First-principles data

Calculations on N on C's site with added H near the interface of nitrided SiO2 on the polar faces of 4H-SiC (1.4 Å into the 4H-SiC from interface 1, the Si face, (0001), of 4H-SiC against nitrided SiO2) with HISS (remark: one site in one model; one charge is only metastable; the same calculation in HSE06 missed its lab check) yield an ε(-1/-2) − E_VBM, 4H-SiC of 4.18 eV.